Relaxed structures from a DFT study of a Si vacancy near the interface of Si3N4 on Si(001)

They can include metastable forms and reference structures, such as a clean host or a free molecule. Learned potentials proposed many of the starting structures, and made any amorphous part.

A periodic cell (H18N72Si162), relaxed in r2SCAN:
252
Lattice="11.5491 0 0 0 11.5491 0 0.5542 0.4135 28.1478" pbc="T T T"
H 7.2 2.567 0.001
N 6.862 3.536 0.049
Si 6.563 8.947 0.047
N 11.406 5.028 0.092
N 6.551 10.637 0.125
H 0.114 5.991 0.275
N 4.037 3.944 0.465
N 4.156 0.221 0.573
Si 9.714 0.454 0.806
Si 9.925 4.558 0.98
Si 9.72 8.468 0.972
Si 2.48 3.467 1.152
Si 5.635 3.807 1.231
Si 2.549 11.522 1.247
Si 2.818 7.728 1.366
Si 5.643 11.415 1.419
Si 5.216 7.836 1.568
Si 9.965 2.367 2.229
Si 2.128 5.668 2.384
Si 9.767 6.385 2.389
Si 9.637 10.198 2.499
Si 5.983 1.92 2.597
Si 5.875 5.812 2.551
Si 2.175 9.643 2.616
Si 2.267 1.811 2.718
Si 5.72 9.682 2.952
Si 8.032 2.162 3.745
Si 0.177 6.053 3.733
Si 0.197 2.144 3.808
Si 7.875 6.05 3.804
Si 0.1 9.878 3.802
Si 3.957 5.779 3.95
Si 7.831 9.847 3.978
Si 4.138 1.929 4.087
Si 3.856 9.729 4.27
Si 0.175 4.101 5.141
Si 7.93 4.074 5.149
Si 0.16 0.223 5.227
Si 0.159 7.92 5.187
Si 7.896 0.27 5.255
Si 7.857 7.888 5.282
Si 4.041 3.921 5.353
Si 3.946 7.705 5.411
Si 4.004 0.124 5.541
Si 9.806 0.183 6.643
Si 2.044 4.023 6.612
Si 6.027 4.016 6.605
Si 9.826 4.049 6.558
Si 9.806 7.857 6.614
Si 2.001 0.205 6.733
Si 6.023 0.183 6.728
Si 5.959 7.814 6.679
Si 1.985 7.865 6.698
Si 2.016 2.145 8.046
Si 5.996 2.141 8.037
Si 9.811 2.148 7.973
Si 2.057 5.922 8.014
Si 6.033 5.886 8.045
Si 9.825 5.931 7.991
Si 5.958 9.755 8.026
Si 9.785 9.779 8.009
Si 1.987 9.806 8.074
Si 4.007 2.149 9.32
Si 4.04 5.949 9.308
Si 3.98 9.768 9.332
Si 7.927 2.12 9.399
Si 11.665 2.168 9.437
Si 11.712 5.946 9.402
Si 7.871 9.708 9.397
Si 7.968 5.832 9.452
Si 11.618 9.848 9.508
Si 3.917 0.177 10.607
Si 4.096 4.068 10.693
Si 4.011 7.838 10.719
Si 7.826 11.699 10.67
Si 0.23 4.077 10.825
Si 7.875 7.77 10.777
Si 11.712 7.848 10.789
Si 11.502 0.309 10.879
Si 8.081 3.922 10.943
Si 5.847 11.721 11.911
Si 2.022 0.252 12.002
Si 6 4.023 12.083
Si 2.22 4.119 12.093
Si 5.913 7.788 12.12
Si 9.79 7.767 12.139
Si 2.118 7.85 12.14
Si 9.482 0.303 12.331
Si 10.099 3.854 12.459
Si 5.906 2.044 13.316
Si 5.962 9.831 13.285
Si 2.05 9.879 13.336
Si 2.15 2.167 13.361
Si 9.733 9.746 13.397
Si 5.915 5.869 13.571
Si 9.863 5.905 13.645
Si 2.17 5.955 13.619
Si 8.048 1.722 14.212
Si 11.552 2.329 14.292
Si 4.031 10.01 14.564
Si 7.826 9.634 14.726
Si 11.676 9.843 14.704
Si 4.043 2.184 14.801
Si 7.85 5.746 14.916
Si 11.801 5.997 15.028
Si 4.058 5.921 15.118
Si 11.571 0.366 15.809
Si 7.966 3.535 15.876
Si 7.852 11.666 15.881
Si 4.128 8.216 15.971
Si 4.005 0.267 16.114
Si 11.741 3.834 16.055
Si 7.771 7.755 16.174
Si 11.838 8.05 16.249
Si 4.033 3.8 16.557
H 9.547 9.77 17.133
Si 9.689 0.668 17.235
Si 9.836 3.131 17.237
Si 1.946 0.288 17.313
Si 9.73 8.288 17.311
Si 2.349 8.705 17.365
Si 6.026 11.68 17.358
Si 5.923 8.506 17.456
Si 6.229 3.155 17.561
Si 1.828 3.316 17.695
N 6.11 10.115 18.148
N 2.032 10.294 18.181
N 6.307 1.518 18.425
N 1.605 1.654 18.434
N 2.784 7.462 18.523
N 9.814 3.986 18.826
H 6.392 6.667 18.811
N 5.669 7.378 18.751
N 6.683 4.301 18.858
N 1.343 4.53 18.904
H 11.598 7.197 18.872
H 6.839 10.091 18.873
N 4.024 5.105 19.396
Si 4.183 6.841 19.39
N 11.125 9.884 19.445
Si 9.931 11.153 19.372
Si 1.368 7.352 19.511
Si 8.243 4.055 19.628
Si 9.816 8.713 19.607
Si 11.337 4.25 19.723
Si 1.239 10.166 19.758
Si 0.783 1.376 20.015
Si 5.386 4.292 20.114
N 8.743 10.084 20.103
N 10.67 0.877 20.188
Si 6.429 1.676 20.186
Si 2.477 4.9 20.232
H 10.047 1.659 20.362
N 1.666 8.755 20.513
N 7.834 2.616 20.583
N 0.513 2.931 20.628
N 5.114 2.7 20.651
N 1.753 6.344 20.786
N 1.599 11.549 20.775
H 4.007 10.246 20.861
N 8.403 5.045 21.043
N 9.291 7.765 20.977
H 6.134 8.674 21.022
N 10.957 5.069 21.236
N 4.163 7.171 21.168
N 6.002 0.565 21.486
H 6.532 5.785 21.55
Si 2.588 7.734 21.509
N 5.793 5.094 21.599
Si 8.351 9.225 21.588
Si 9.597 6.15 21.658
N 6.625 9.224 21.726
N 3.096 4.378 21.783
N 3.993 10.402 21.871
Si 11.256 3.489 22.017
Si 8.305 3.589 21.961
Si 4.896 1.804 22.126
Si 4.303 5.695 22.178
Si 2.656 11.483 22.206
N 3.18 1.583 22.335
Si 5.706 10.579 22.28
N 9.791 2.777 22.354
H 11.595 8.779 22.487
Si 2.512 3.112 22.81
H 11.03 11.563 22.797
N 11.31 7.974 23.034
N 2.413 8.087 23.095
N 0.827 3.044 23.195
N 8.969 9.543 23.22
N 9.293 6.413 23.398
N 7.997 3.812 23.677
N 8.228 0.946 23.848
N 5.445 2.035 23.796
Si 9.82 8.084 23.817
N 2.1 10.848 23.788
N 10.896 11.523 23.807
Si 9.112 2.417 23.878
N 4.236 5.935 23.888
Si 1.111 7.433 23.917
N 6.056 10.826 23.992
N 1.368 5.791 24.073
H 4.446 7.932 24.215
Si 9.231 11.082 24.173
Si 2.673 9.255 24.298
Si 6.592 0.885 24.433
N 3.087 3.527 24.353
H 0.607 5.279 24.513
Si 8.394 5.324 24.462
Si 2.836 5.202 24.726
N 4.306 8.826 24.677
Si 11.993 2.751 24.823
Si 0.806 11.545 24.767
N 7.049 6.301 24.875
N 10.284 2.52 25.047
Si 5.501 5.637 25.006
Si 4.469 2.793 25.053
N 1.409 8.439 25.31
Si 5.56 9.773 25.277
N 1.297 1.492 25.528
N 10.1 8.398 25.544
N 5.242 4.135 25.78
N 11.949 4.089 25.892
N 8.812 10.837 25.852
N 9.106 4.877 26.002
N 11.901 10.716 26.143
N 6.579 1.006 26.181
Si 10.307 3.722 26.236
N 3.928 1.732 26.307
N 6.985 8.839 26.281
Si 11.669 9.038 26.253
Si 6.772 7.074 26.435
Si 8.823 9.224 26.352
N 2.819 5.332 26.47
N 4.748 10.58 26.513
N 5.195 6.516 26.556
Si 2.309 1.719 26.939
Si 5.038 0.633 26.997
H 4.041 10.035 26.988
Si 8.002 11.936 27.031
Si 4.446 5.059 27.062
Si 1.42 4.577 27.151
H 10.259 3.248 27.617
Si 8.584 5.081 27.677
N 7.79 6.581 27.685
Si 12.001 11.076 27.824
N 9.036 1.321 27.906
N 2.061 3.186 27.938
N 11.604 9.247 28.023
N 2.04 11.886 28.001
H 8.383 7.311 28.07
H 2.981 8.323 28.085
N 8.846 9.001 28.064

A periodic cell (H18N72Si162, charge +1, net moment 1 μB), relaxed in r2SCAN:
252
Lattice="11.5491 0 0 0 11.5491 0 0.5542 0.4135 28.1478" pbc="T T T"
N 6.866 3.532 0.045
Si 6.559 8.946 0.037
N 11.412 5.016 0.101
N 6.558 10.637 0.129
H 0.113 5.983 0.273
N 4.038 3.933 0.465
N 4.156 0.217 0.572
Si 9.721 0.44 0.804
Si 9.925 4.55 0.973
Si 9.717 8.462 0.959
Si 2.483 3.455 1.148
Si 5.638 3.801 1.225
Si 2.55 11.519 1.243
Si 2.815 7.723 1.36
Si 5.642 11.41 1.418
Si 5.215 7.834 1.561
Si 9.96 2.358 2.242
Si 2.135 5.666 2.389
Si 9.768 6.382 2.396
Si 5.879 5.809 2.539
Si 9.633 10.177 2.513
Si 5.985 1.916 2.595
Si 2.166 9.639 2.608
Si 2.268 1.806 2.721
Si 5.707 9.674 2.954
Si 0.181 6.052 3.731
Si 0.201 2.144 3.809
Si 8.029 2.157 3.75
Si 7.874 6.046 3.798
Si 0.097 9.878 3.799
Si 3.974 5.776 3.945
Si 7.817 9.844 3.98
Si 4.142 1.927 4.084
Si 3.834 9.728 4.266
Si 0.175 4.103 5.147
Si 0.157 0.225 5.23
Si 7.929 4.074 5.151
Si 0.158 7.925 5.192
Si 7.893 0.268 5.26
Si 7.853 7.88 5.283
Si 4.047 3.92 5.351
Si 3.948 7.701 5.405
Si 4.002 0.121 5.537
Si 9.804 0.183 6.643
Si 2.053 4.021 6.606
Si 6.029 4.023 6.607
Si 9.824 4.051 6.559
Si 9.802 7.859 6.611
Si 2 0.199 6.73
Si 6.016 0.187 6.727
Si 1.99 7.825 6.69
Si 5.955 7.855 6.677
Si 2.017 2.15 8.038
Si 5.993 2.138 8.037
Si 9.805 2.149 7.975
Si 1.983 5.891 8.046
Si 5.955 5.922 8.01
Si 9.793 5.936 7.991
Si 2.071 9.772 8.03
Si 9.817 9.782 8.01
Si 6.036 9.79 8.065
Si 4.004 2.152 9.318
Si 3.973 5.955 9.307
Si 4.048 9.77 9.332
Si 11.667 2.125 9.424
Si 7.92 2.165 9.4
Si 7.877 5.964 9.368
Si 11.716 9.72 9.413
Si 11.625 5.825 9.473
Si 7.96 9.832 9.481
Si 4.104 0.182 10.605
Si 0.221 0.158 10.699
Si 3.899 4.071 10.688
Si 4.014 7.842 10.719
Si 8.08 0.301 10.833
Si 7.81 4.085 10.788
Si 7.881 7.847 10.78
Si 11.723 7.778 10.785
Si 11.514 3.927 10.959
Si 6.019 0.271 11.964
Si 5.806 4.124 12.039
Si 2.197 11.713 11.953
Si 2.026 4.037 12.13
Si 2.123 7.799 12.142
Si 5.917 7.847 12.117
Si 9.8 7.765 12.135
Si 10.068 0.287 12.307
Si 9.501 3.868 12.431
Si 2.151 2.046 13.344
Si 5.893 2.189 13.32
Si 2.097 9.823 13.342
Si 6.005 9.892 13.277
Si 9.852 9.75 13.399
Si 2.113 5.901 13.615
Si 5.854 5.937 13.572
Si 9.749 5.907 13.645
Si 8.062 2.325 14.212
Si 11.592 1.776 14.329
Si 4.074 10.015 14.568
Si 7.894 9.81 14.671
Si 4.024 2.205 14.802
Si 11.749 9.691 14.756
Si 11.734 5.843 14.989
Si 7.773 5.912 14.954
Si 4.004 5.93 15.12
Si 7.947 0.379 15.695
Si 11.658 3.62 15.921
Si 7.873 3.779 16.022
Si 4.126 8.222 15.976
Si 11.644 11.683 15.985
Si 4.036 0.282 16.099
Si 7.77 7.934 16.141
Si 11.845 7.893 16.267
Si 3.987 3.821 16.56
H 9.666 9.79 17.101
Si 9.686 0.682 17.234
Si 9.786 3.143 17.239
Si 9.749 8.301 17.299
Si 6.101 11.786 17.27
Si 5.924 8.584 17.445
Si 2.355 8.67 17.384
Si 2.015 11.782 17.378
Si 6.181 3.239 17.6
Si 1.787 3.274 17.663
N 6.217 10.222 18.036
N 2.093 10.242 18.234
N 1.633 1.625 18.448
N 6.318 1.579 18.397
N 2.78 7.433 18.534
N 9.822 3.992 18.826
N 5.647 7.501 18.778
H 6.94 10.19 18.767
N 6.671 4.343 18.901
N 1.332 4.508 18.867
H 11.582 7.172 18.887
H 6.474 7.014 19.11
N 4.037 5.114 19.397
Si 4.19 6.854 19.4
N 11.126 9.893 19.425
Si 9.918 11.155 19.369
Si 1.357 7.325 19.515
Si 8.242 4.068 19.631
Si 9.82 8.714 19.601
Si 11.341 4.243 19.72
Si 1.238 10.143 19.78
Si 0.79 1.364 20.022
Si 5.389 4.308 20.144
N 8.744 10.079 20.102
N 10.67 0.883 20.166
Si 6.432 1.688 20.174
Si 2.482 4.878 20.21
H 10.051 1.667 20.342
N 1.63 8.722 20.532
N 7.842 2.619 20.575
N 0.526 2.926 20.628
N 5.118 2.706 20.652
N 1.75 6.311 20.78
N 1.59 11.532 20.79
H 4.002 10.23 20.864
N 9.295 7.761 20.969
H 6.138 8.704 20.994
N 8.405 5.046 21.051
N 10.959 5.061 21.235
N 4.157 7.164 21.176
N 6.004 0.565 21.471
Si 2.574 7.705 21.513
N 5.79 5.096 21.633
H 6.534 5.782 21.597
Si 8.352 9.221 21.587
Si 9.605 6.146 21.659
N 6.627 9.223 21.722
N 3.1 4.364 21.774
N 3.997 10.397 21.872
Si 11.261 3.482 22.016
Si 8.313 3.584 21.959
Si 4.898 1.801 22.119
Si 4.291 5.69 22.189
Si 2.661 11.475 22.212
N 3.182 1.575 22.331
Si 5.709 10.58 22.272
N 9.796 2.768 22.351
H 11.598 8.763 22.482
Si 2.512 3.104 22.807
H 11.036 11.548 22.797
N 11.309 7.963 23.034
N 2.41 8.071 23.098
N 0.828 3.036 23.197
N 8.969 9.537 23.219
N 9.292 6.41 23.397
N 8.002 3.805 23.675
N 8.229 0.939 23.844
N 5.446 2.03 23.791
Si 9.819 8.077 23.816
N 2.103 10.839 23.791
N 10.898 11.514 23.807
Si 9.114 2.41 23.874
N 4.223 5.932 23.897
Si 1.106 7.423 23.921
N 6.057 10.823 23.987
N 1.36 5.779 24.079
H 4.445 7.924 24.218
Si 9.233 11.076 24.169
Si 2.672 9.243 24.296
Si 6.594 0.881 24.428
N 3.085 3.519 24.352
H 0.596 5.267 24.509
Si 8.391 5.32 24.457
Si 2.829 5.192 24.73
N 4.305 8.819 24.677
Si 11.992 2.741 24.824
Si 0.807 11.536 24.767
N 7.044 6.295 24.873
N 10.282 2.51 25.049
Si 4.469 2.787 25.048
Si 5.496 5.631 25.005
N 1.408 8.43 25.312
Si 5.559 9.77 25.27
N 1.296 1.483 25.528
N 10.099 8.391 25.544
N 5.242 4.127 25.779
N 11.946 4.075 25.9
N 8.815 10.833 25.85
N 9.106 4.876 25.998
N 11.9 10.708 26.144
N 6.583 1.002 26.18
Si 10.302 3.716 26.232
Si 11.667 9.029 26.25
N 3.929 1.726 26.304
N 6.985 8.835 26.28
Si 8.822 9.219 26.346
Si 6.769 7.068 26.432
N 2.817 5.321 26.474
N 4.756 10.574 26.515
N 5.194 6.509 26.559
Si 2.311 1.712 26.934
Si 5.041 0.629 26.993
H 4.037 10.033 26.978
Si 8.005 11.93 27.025
Si 4.446 5.05 27.06
Si 1.421 4.566 27.154
H 10.235 3.252 27.619
Si 8.582 5.081 27.669
N 7.787 6.579 27.684
Si 12.008 11.063 27.821
N 9.042 1.307 27.913
N 2.062 3.175 27.941
N 11.605 9.238 28.024
N 2.04 11.88 28
H 7.75 2.975 28.135
H 8.382 7.308 28.067
H 2.977 8.31 28.079
N 8.845 8.999 28.061

A periodic cell (H18N72Si162, charge +2), relaxed in r2SCAN:
252
Lattice="11.5491 0 0 0 11.5491 0 0.5542 0.4135 28.1478" pbc="T T T"
Si 6.558 8.948 0.041
N 6.86 3.535 0.052
N 11.412 5.027 0.097
N 6.553 10.638 0.132
H 0.095 6.002 0.245
N 4.032 3.942 0.469
N 4.151 0.218 0.576
Si 9.711 0.461 0.796
Si 9.925 4.561 0.974
Si 9.713 8.472 0.972
Si 2.475 3.463 1.145
Si 5.63 3.807 1.226
Si 2.543 11.524 1.241
Si 2.804 7.73 1.346
Si 5.637 11.415 1.417
Si 5.201 7.84 1.555
Si 9.959 2.375 2.217
Si 2.115 5.672 2.366
Si 9.76 6.393 2.379
Si 5.866 5.819 2.535
Si 9.621 10.21 2.489
Si 5.978 1.921 2.589
Si 2.149 9.642 2.595
Si 2.257 1.812 2.712
Si 5.7 9.679 2.948
Si 8.027 2.171 3.727
Si 0.168 6.066 3.715
Si 0.188 2.156 3.793
Si 7.864 6.062 3.783
Si 0.081 9.893 3.782
Si 3.945 5.793 3.928
Si 7.813 9.859 3.963
Si 4.13 1.941 4.07
Si 3.82 9.747 4.245
Si 0.164 4.117 5.117
Si 7.914 4.087 5.122
Si 0.145 0.236 5.205
Si 7.879 0.283 5.233
Si 0.145 7.936 5.162
Si 4.026 3.935 5.327
Si 7.841 7.9 5.259
Si 3.922 7.722 5.38
Si 3.982 0.134 5.517
Si 9.81 4.068 6.523
Si 9.79 0.197 6.615
Si 2.032 4.041 6.583
Si 6.009 4.041 6.571
Si 5.933 7.865 6.636
Si 9.792 7.885 6.584
Si 1.983 0.22 6.708
Si 6 0.203 6.695
Si 1.964 7.888 6.674
Si 9.787 2.168 7.93
Si 9.798 5.953 7.948
Si 2.006 2.163 8.011
Si 5.955 2.16 7.993
Si 2.034 5.934 7.987
Si 5.957 5.936 7.974
Si 2 9.822 8.046
Si 5.959 9.793 8.009
Si 9.783 9.8 7.986
Si 3.983 2.163 9.301
Si 7.891 2.16 9.331
Si 3.997 5.969 9.293
Si 7.887 5.973 9.328
Si 3.989 9.782 9.312
Si 11.646 2.165 9.379
Si 11.674 5.965 9.369
Si 7.881 9.782 9.389
Si 11.631 9.841 9.464
Si 3.961 0.188 10.583
Si 7.858 0.237 10.675
Si 3.996 4.079 10.675
Si 7.857 4.061 10.742
Si 4.002 7.856 10.702
Si 11.572 0.301 10.813
Si 11.721 4.048 10.787
Si 7.852 7.84 10.754
Si 11.712 7.853 10.773
Si 5.883 0.206 11.916
Si 2.068 0.207 11.969
Si 2.131 4.112 12.11
Si 5.895 4.081 12.06
Si 9.784 4.229 12.066
Si 2.115 7.843 12.129
Si 5.9 7.824 12.107
Si 9.78 7.836 12.101
Si 9.611 0.34 12.269
Si 2.242 2.113 13.312
Si 5.951 2.096 13.291
Si 2.071 9.86 13.341
Si 5.974 9.858 13.279
Si 9.761 9.804 13.411
Si 5.881 5.909 13.562
Si 2.158 5.953 13.613
Si 9.799 5.968 13.641
Si 8.095 1.868 14.248
Si 4.05 10.004 14.57
Si 0.394 2.019 14.687
Si 7.838 9.679 14.712
Si 11.71 9.756 14.718
Si 4.101 2.194 14.817
Si 7.806 5.795 14.922
Si 11.784 5.952 14.991
Si 4.041 5.929 15.127
Si 7.897 11.721 15.848
Si 7.964 3.604 15.921
Si 4.133 8.215 15.984
Si 11.62 11.71 16.004
Si 4.044 0.263 16.109
Si 11.724 3.816 16.077
Si 7.776 7.803 16.172
Si 11.842 7.982 16.27
Si 4.04 3.813 16.567
H 9.589 9.767 17.113
Si 9.687 0.657 17.282
Si 9.832 3.123 17.266
Si 9.739 8.285 17.322
Si 2.367 8.672 17.395
Si 6.068 11.705 17.351
Si 2.041 11.79 17.403
Si 5.929 8.52 17.465
Si 6.236 3.173 17.589
Si 1.855 3.291 17.735
N 6.162 10.14 18.117
N 2.097 10.25 18.241
N 6.326 1.532 18.42
N 1.649 1.63 18.46
N 2.782 7.427 18.536
N 9.827 3.981 18.836
N 5.659 7.41 18.763
N 6.692 4.305 18.874
N 1.354 4.509 18.912
H 11.601 7.169 18.887
H 6.865 10.109 18.867
H 6.45 6.81 18.976
N 4.036 5.091 19.398
Si 4.189 6.828 19.408
N 11.137 9.876 19.434
Si 9.935 11.138 19.408
Si 1.368 7.323 19.535
Si 8.251 4.053 19.646
Si 9.824 8.703 19.624
Si 11.349 4.237 19.743
Si 1.247 10.14 19.797
Si 0.797 1.357 20.052
Si 5.395 4.284 20.133
N 8.754 10.071 20.122
N 10.682 0.872 20.192
Si 6.441 1.67 20.2
Si 2.494 4.879 20.249
H 10.061 1.647 20.401
N 1.654 8.722 20.537
N 7.846 2.609 20.587
N 0.527 2.919 20.641
N 5.122 2.688 20.652
N 1.761 6.315 20.802
N 1.603 11.527 20.799
H 4.016 10.249 20.866
N 9.297 7.75 20.98
H 6.129 8.654 21.042
N 8.414 5.037 21.055
N 10.966 5.057 21.246
N 4.168 7.153 21.178
N 6.009 0.552 21.486
Si 2.593 7.71 21.531
N 5.804 5.086 21.612
H 6.549 5.769 21.573
Si 8.353 9.207 21.609
Si 9.609 6.14 21.675
N 6.63 9.211 21.732
N 3.116 4.356 21.791
N 4.002 10.389 21.878
Si 11.264 3.478 22.034
Si 8.315 3.579 21.975
Si 4.902 1.792 22.133
Si 4.314 5.679 22.196
Si 2.671 11.466 22.233
N 3.186 1.57 22.339
Si 5.713 10.566 22.29
N 9.799 2.763 22.36
H 11.602 8.785 22.525
Si 2.521 3.097 22.825
H 11.036 11.549 22.802
N 11.314 7.962 23.042
N 2.419 8.073 23.112
N 0.835 3.031 23.203
N 8.975 9.53 23.23
N 9.301 6.402 23.408
N 8.005 3.802 23.684
N 8.231 0.935 23.849
N 5.451 2.028 23.797
Si 9.826 8.072 23.832
N 2.108 10.834 23.802
N 10.901 11.511 23.812
Si 9.116 2.404 23.888
N 4.241 5.927 23.897
Si 1.112 7.42 23.931
N 6.061 10.817 23.998
N 1.372 5.777 24.072
H 4.452 7.92 24.227
Si 9.236 11.074 24.181
Si 2.677 9.24 24.317
Si 6.596 0.876 24.437
N 3.093 3.518 24.362
H 0.612 5.263 24.512
Si 8.397 5.315 24.471
Si 2.839 5.193 24.732
N 4.311 8.815 24.687
Si 11.995 2.742 24.831
Si 0.809 11.535 24.775
N 7.054 6.296 24.88
Si 5.508 5.63 25.014
N 10.287 2.509 25.057
Si 4.477 2.787 25.06
N 1.41 8.426 25.324
Si 5.563 9.765 25.285
N 1.299 1.483 25.53
N 10.102 8.39 25.556
N 5.248 4.128 25.788
N 11.95 4.085 25.893
N 8.816 10.833 25.858
N 9.108 4.87 26.01
N 11.901 10.707 26.148
N 6.579 1 26.183
Si 10.31 3.715 26.243
N 3.929 1.727 26.31
N 6.986 8.836 26.286
Si 11.67 9.03 26.263
Si 6.774 7.07 26.44
Si 8.825 9.22 26.357
N 2.82 5.33 26.473
N 4.751 10.572 26.521
N 5.199 6.511 26.562
Si 2.31 1.716 26.938
Si 5.037 0.627 26.997
H 4.035 10.03 26.987
Si 8.002 11.935 27.032
Si 4.446 5.055 27.064
Si 1.419 4.576 27.15
H 10.273 3.252 27.628
Si 8.582 5.08 27.679
N 7.79 6.58 27.694
Si 12 11.073 27.825
N 9.031 1.329 27.904
N 2.058 3.183 27.938
N 11.603 9.246 28.033
N 2.035 11.887 28.002
H 7.747 2.978 28.143
H 8.387 7.309 28.073
H 2.968 8.324 28.065
N 8.841 9 28.069
